- orthorhombic Ti$_{3}$SnO$_{8}$ (#71): rigid-ion Morse (force field) formation energy referenced to the P42/mnm phases of SnO$_{2}$ and TiO$_{2}$ 6.838 meV/atom
- tetragonal TiSnO$_{4}$ (#109): PET-MAD-S 1.6+D3(BJ) (machine-learned potential) formation energy referenced to the P42/mnm phases of SnO$_{2}$ and TiO$_{2}$ 38.21 meV/atom